{"formula": "Zr4As3P", "sg": "P-3m1, #164", "xc": "DFT (r2SCAN)", "volume-normalized absorption cross section of a small nanosphere in water (400–700 nm) [μm²/μm³]": 16, "volume-normalized absorption cross section of a small nanosphere in water (700–1350 nm) [μm²/μm³]": 5.7}
{"formula": "YCuSnSe3", "sg": "P21/m", "xc": "DFT (r2SCAN)", "average QTAIM atomic volume of Y [Å³]": 15.1, "average QTAIM atomic volume of Cu [Å³]": 13.5, "average QTAIM atomic volume of Sn [Å³]": 23.6, "average QTAIM atomic volume of Se [Å³]": 31.8}
{"formula": "CaAgBiS3", "sg": "P21/m", "xc": "r2SCAN+SOC", "spin splitting of the valence band [meV]": 0.00, "α (VB spin splitting) [eV Å]": 0.00, "spin splitting Δ_CB [meV]": 0.00, "spin-splitting coefficient α_CB [eV Å]": 0.00}
{"formula": "SnSrBaGe", "sg": "Amm2, #38", "xc": "DFT (r2SCAN)", "colour parameter L*": 71, "CIELAB a*": 4, "CIE 1976 b* coordinate": -3, "chroma in the CIE L*a*b* colour space": 5}